Calculated properties

transition-state theory on r2SCAN+rVV10 run on amorphous HfO2 surface with an OH density of 6.7 nm⁻², reaction [CHO2]* + Hf(NMe2)4 → NMe2* + [CHO2]Hf(NMe2)3* (Hf(NMe2)4 = tetrakis(dimethylamido)hafnium) at a full inhibitor layer of HCOOH (bound by HCOOH + OH* → CHO2* + H2O; 6.7 per nm²), less one molecule per cell,, cell footprint 1.19 nm², gas pressure set to 10 Pa (remark: not checked against measurements; from a constrained structure, not a true saddle; one patch of a glass that a learned potential made; with estimated vibrations) finished: log10 of the prefactor of the reaction from the adsorbed state in s⁻¹ at 250 °C = 13.1, log10 of the rate constant from the adsorbed state in s⁻¹ at 250 °C = 13.0
transition-state theory on ωB97M-V//r2SCAN+rVV10 run on methylated amorphous SiO2 as a model for SiOCH, with 2.8 Si–CH3 nm⁻² and 1.4 OH nm⁻², trihydrido(trimethylamine)aluminium adsorbed on a full inhibitor layer of (dimethylamino)trimethylsilane (bound by SiMe3(NMe2) + H* → SiC3H9* + C2H7N; 0.7 per nm²), 1.45 nm² surface unit cell (remark: not checked against measurements; one patch of a glass that a learned potential made; the slab may have a lower form; with estimated vibrations) finished: activation energy for molecular desorption from the Arrhenius equation at 250 °C = 0.48 eV, lg(k_des/s⁻¹), molecular desorption, T = 150 °C = 10.7, lg(k_des/s⁻¹), molecular desorption, T = 250 °C = 11.8, lg(k_des/s⁻¹), molecular desorption, T = 350 °C = 12.5
optB88-vdW//r2SCAN+rVV10 run on TiN (100), bare, reaction Mo(cht)(CO)3 → C10H7MoO3* + H* (by C-H scission, on the surface's metal atoms; Mo(cht)(CO)3 = tricarbonyl(cycloheptatriene)molybdenum) at a full inhibitor layer of acetylacetone (enol) (bound by Hacac → C5H7O2* + ½ H2; 3.4 per nm²), 1.78 nm² surface unit cell (remark: not checked against measurements; from a constrained structure, not a true saddle; its electronic state is in doubt) finished: surface reaction barrier starting from the adsorbed state = 5.10 eV
r2SCAN+rVV10 run on bare Ru(0001) slab, reaction C2H5S* + H2O → C2H6S + OH* at a full inhibitor layer of diethyl sulfide (bound by Et2S → C2H5S* + C2H5*; 2.5 per nm²), 1.57 nm² surface unit cell (remark: the reference surface relaxed to a lower form) finished: Bader charge on the reacting S atom in the transition state = -0.17 e, Bader charge on the reacting O atom in the transition state = -1.12 e, Bader charge on the reacting H atom in the transition state = 0.14 e
transition-state theory on r2SCAN+rVV10 run on bare W(110) slab, HfCl4 adsorbed on a full inhibitor layer of butylsilane (bound by SiH3(nBu) → SiC4H11* + ½ H2; 4.7 per nm²), less one molecule per cell,, 1.48 nm² surface unit cell (remark: not checked against measurements; the reference layer relaxed to a lower form; with estimated vibrations) finished: activation energy for molecular desorption from the Arrhenius equation at 250 °C = 0.53 eV, log10 of the prefactor of molecular desorption in s⁻¹ at 250 °C = 16.5, lg(k_des/s⁻¹), molecular desorption, T = 150 °C = 10.1, lg(k_des/s⁻¹), molecular desorption, T = 250 °C = 11.3, lg(k_des/s⁻¹), molecular desorption, T = 350 °C = 12.1